DFT results

We ran HSE06 on triclinic ordered Mg₀.₅Cd₀.₅Se₀.₇₅S₀.₂₅ (P1) (remark: doubtful: it includes the strain energy of another functional's geometry) and found that its formation energy referenced to the Pc phases of MgCdSe₂ and MgCdS₂ is -4.635 meV atom⁻¹.